Calculated properties

Formula	Case	Theory	Remark	Result
NH2/OH/NH-terminated amorphous Si2N2O (1.7, 3.4 and 3.4 groups/nm², respectively)	reaction NH2* + aniline → NHPh* + NH3, slab cell with a surface area of 1.18 nm²	r2SCAN+rVV10	this method missed its lab check on barriers; a lower path may exist; its edge-sharing tetrahedra may be unusually reactive; one patch of a glass that a learned potential made; the slab has a lower form	transition-state energy relative to the adsorbed state 1.60 eV; transition-state energy relative to the separated reactants 0.76 eV
CH3C(O)CHC(CH2)O* on Si-precovered Rh(111), 15.9 Si nm⁻²	lateral cell area: 1.57 nm²	rev-vdW-DF2	this method missed its lab check on clean surfaces	E_f [CH4(g)/H2O(g)/H2(g) reference] 4.37 eV
ligand exchange between [VO2F(OH)]⁻ and HF yielding [VO2F2]⁻ and H2O in aqueous solution	-	DLPNO-CCSD(T)/CBS//B3LYP-D4 plus ωB97M-V/SMD solvation with no outer waters	not checked against measurements, and ωB97M-V/SMD's mean absolute error on binding constants is 8.1 log units; a large T1 diagnostic	log K at 25 °C 6.3
SiO2 on Si(001)	O atom (bonded to 2 Si at 1.62 to 1.63 Å with an angle of 131°; 3.3 Å from the defect's centre; 3.0 Å into the amorphous SiO2 from the interface) at a Si dangling bond (backed by three Si, a model of the Pb1 centre) with added SH (charge 0; 0.4 Å into the amorphous SiO2 from the interface) in a stack	r2SCAN ΔSCF on HSE06 geometries	atoms' shifts narrowly missed their lab check; one small model of the interface	oxygen 1s binding energy minus its average over the interior of the amorphous SiO2 lacking the defect -0.21 eV